Simulation summary

CuSc2S (space group #63), (001) facet, 11.2 Å film; r2SCAN meta-GGA; work function: 3.25 eV
PtSrBaGe (space group #160), Al_Ge, 1 in 7; optB88-vdW; substitution energy: -0.01 eV
cadmium(II) oxide (CdO) (space group #140), (101) facet, 8.0 Å film; N12-SX (remark: doubtful: it includes the strain energy of another functional's geometry); surface energy: 0.59 J/m2 [lab value: CdO (Fm-3m): mean surface energy = 0.5 J/m² (rough surface enthalpy from heat of dissolution of powder, heat of solution calorimetry)]
Al3Zn4La2Si (space group #21), Au_Zn (site 2 of 3), 1 in 12; AM05 (remark: doubtful: it includes the strain energy of another functional's geometry); substitution energy: -0.89 eV
Ni4Pt2Co (space group #160); DFT (PBEsol); computed band gap: 0.00 eV
Hf2CSe (space group #160), (11-20) facet, 5.1 Å film; DFT (PBEsol); electron affinity: 3.52 eV
YbIn3, (111) film, about 8 Å thick, with Pb for the outermost In; LDA+SOC (remark: doubtful); work function: 4.03 eV
Al2Y4La (space group #166), (10-11) facet, 9.0 Å film; DFT (PBEsol); surface energy: 1.20 J/m2
BaNi2Cu3 (space group Cmcm), Mn substituting for Ni, 1 in 8; r2SCAN meta-GGA; density of states within about 0.4 eV of the Fermi level: 0.569 states/eV per atom; spin polarisation near the Fermi level: -23.95 %; net spin moment of the cell: 6.301 μB; largest spin moment on one atom: 3.934 μB
InCuY4 (space group #11), (100) facet, 10.4 Å film; r2SCAN meta-GGA; work function: 3.21 eV
Fe4Zn3 (space group I4/mmm), (101) surface, 8.6 Å film; WC; work function: 3.38 eV
2H-tungsten disulphide (space group #194), Lu_W, 1 in 8; DFT-LDA; computed widest gap near the Fermi level: 0.328 eV; computed gap between filled and empty levels: 0.000 eV [lab value: undoped WS2 (2H, P63/mmc): band gap = 1.35 eV (bulk)]
ZnFe3Sb8 (space group #10), Si_Sb (site 2 of 4), 1 in 16; DFT (PBEsol); substitution energy: 0.48 eV
Ag6Pd7 (space group #166), (10-11) facet, 13.3 Å film; DFT (PBEsol); density of states within about 0.2 eV of the Fermi level: 0.675 states/eV per atom
InLaCa2SeS3 (space group #6); HSE06 hybrid DFT; hole mass (harmonic mean over directions): 0.474 m_e; energy of mixing from Ca2LaInSe4 and Ca2LaInS4 in the P2/m structure: 1.100 meV/atom
radium oxide (RaO), thin (11-20)-oriented layer, about 12 Å thick; TASK; ionization potential: 1.39 eV